First-principles data

ordered AgGaSe0.5S0.5Te (C2) ((001) in-plane biaxial strain of +1%) was studied in HSE, where its longest distance from Se to its first shell of neighbours equals 2.771 Å and its strain normal to the (001) plane equals -1.075 %.

Within r²SCAN, Ag2HgGeSe2Te2 (Fmm2) ([100] axis strained uniaxially by +3%) is found to have a longest distance from Se to its first shell of neighbours of 2.893 Å and a mean transverse strain of -1.090 %.

Within r²SCAN, Mg3ZnSe4 (Amm2) (+1% biaxial strain in the (010) plane) is found to have a longest distance from Se to its first shell of neighbours of 2.624 Å and a strain normal to the (010) plane of -1.044 %.

Pb6SSe5 (C2/m) ((100) in-plane biaxial strain of -1%) was studied in HSE, where its longest distance from Se to its first shell of neighbours equals 3.114 Å and its strain normal to the (100) plane equals 0.997 %.

Within r²SCAN, In4HgSeTe2 (P2/m) (at 2 gigapascals) is found to have a longest distance from Se to its first shell of neighbours of 2.942 Å and a change in volume of -4.294 %.

Hf2SnPtSe8 (P2/m) ([100] axis strained uniaxially by +2.4%) was studied in r²SCAN+D3(BJ), where its longest distance from Se to its first shell of neighbours equals 2.735 Å and its mean transverse strain equals -0.762 %.

Within r²SCAN, orthorhombic Cu2GeSe3 (Imm2) is found to have a longest distance from Se to its first shell of neighbours of 2.505 Å.

Ag2InGaSe2Te2 (C2) (+1% biaxial strain in the (001) plane) was studied in HSE, where its longest distance from Se to its first shell of neighbours equals 2.766 Å and its strain normal to the (001) plane equals -0.829 %.

Within r²SCAN, CdZn2Se3 (Imm2) (at 1 GPa) is found to have a longest distance from Se to its first shell of neighbours of 2.637 Å and a change in volume of -1.584 %.

Within r²SCAN, ordered Cd0.4Zn0.6S0.4Se0.6 (Imm2) ((001) in-plane biaxial strain of +1.5%) is found to have a longest distance from Se to its first shell of neighbours of 2.634 Å and a strain normal to the (001) plane of -1.925 %.

Within HSE, Cs2TiSe3 (Cmcm) (+1% biaxial strain in the (010) plane) is found to have a longest distance from Se to its first shell of neighbours of 2.534 Å and a strain normal to the (010) plane of -0.736 %.

Within HSE, ZnIn2S2Se2 (P1) (at 2 gigapascals) is found to have a longest distance from Se to its first shell of neighbours of 2.578 Å and a change in volume of -5.101 %.

Within r²SCAN+D3(BJ), GeAsSe (Pnna) ((001) in-plane biaxial strain of +1.5%) is found to have a longest distance from Se to its first shell of neighbours of 2.385 Å and a strain normal to the (001) plane of -1.439 %.

ferroselite (FeSe2) was studied in r²SCAN, where its longest distance from Se to its first shell of neighbours equals 2.531 Å.

Within r²SCAN, ordered Zn0.5Hg0.5Se (Cm) ([001] axis strained uniaxially by +1%) is found to have a longest distance from Se to its first shell of neighbours of 2.678 Å and a mean transverse strain of -0.338 %.

ordered MoSe0.5Te1.5 (Pm) ([100] axis strained uniaxially by +1.5%) was studied in r²SCAN+D3(BJ), where its longest distance from Se to its first shell of neighbours equals 2.529 Å and its mean transverse strain equals -0.665 %.

Al2Se5 (C2/m) (-2% uniaxial strain along [010]) was studied in r²SCAN+D3(BJ), where its longest distance from Se to its first shell of neighbours equals 2.658 Å and its mean transverse strain equals 0.511 %.

BaSrAg2S2Se (Cm) (at 3 gigapascals) was studied in r²SCAN, where its longest distance from Se to its first shell of neighbours equals 3.182 Å and its change in volume equals -5.506 %.

Within r²SCAN, ordered AlSnSe1.5S0.5 (Fmm2) ([010] axis strained uniaxially by -4.5%) is found to have a longest distance from Se to its first shell of neighbours of 2.428 Å and a mean transverse strain of 1.380 %.

Within r²SCAN, KHg2InSe4 (I222) is found to have a longest distance from Se to its first shell of neighbours of 2.612 Å.

Within r²SCAN, Y4AsP2Se (P2/m) ((001) in-plane biaxial strain of +0.75%) is found to have a longest distance from Se to its first shell of neighbours of 2.945 Å and a strain normal to the (001) plane of -0.551 %.

Within r²SCAN+D3(BJ), Zr2SSe2Te (Pm) (+2.4% uniaxial strain along [001]) is found to have a longest distance from Se to its first shell of neighbours of 2.712 Å and a mean transverse strain of -0.468 %.

Within r²SCAN, ordered CuIn0.5Ga0.5SeS (Fmm2) ([010] axis strained uniaxially by -1.5%) is found to have a longest distance from Se to its first shell of neighbours of 2.582 Å and a mean transverse strain of 0.454 %.

ordered Mg0.75Zn0.25Se0.25Te0.75 (Cm) ((100) in-plane biaxial strain of -0.75%) was studied in HSE, where its longest distance from Se to its first shell of neighbours equals 2.627 Å and its strain normal to the (100) plane equals 0.545 %.

Within HSE06+D3, SiSSe (Ima2) ((010) in-plane biaxial strain of +2%) is found to have a longest distance from Se to its first shell of neighbours of 2.275 Å.

TeSe3O8 (Ama2) was studied in r²SCAN+D3(BJ), where its longest distance from Se to its first shell of neighbours equals 1.810 Å.